Simulation summary

r2SCAN+rVV10 run on Mo4S5Se3 (space group Pm), 55% unlike-species pairs, Pm ordering (remark: doubtful: it includes the strain energy of another functional's geometry) finished: E_rel (reference: Pm ordering, 50% unlike pairs) = -1.060 meV/atom
r2SCAN+D3(BJ) run on Sn4S5Se3 (space group Pm), 54% unlike-species pairs, Pm ordering finished: E_rel (reference: Pm ordering, 50% unlike pairs) = 0.647 meV/atom
DFT (PBEsol) run on ZnMgGe2O4 (space group Pm), 58% unlike-species pairs, Pm ordering finished: E_rel (reference: Pm ordering, 50% unlike pairs) = -67.88 meV/atom